| crystal | symmetry | case | functional | ΔEf [eV] |
|---|---|---|---|---|
| Ba-Pt-Zn compound BaPt₂Zn₂ | I4/mmm | neutral vacant Ba site, 25-atom cell, chemical potentials of the pure elements | PET-OMAD-S (machine-learned potential) | 3.6 |
| Nb2Ru3Sn2 | R3m | neutral Sn vacancy (13-fold site), 28-atom cell, from the pure elements | GGA-PBEsol | 4.4 |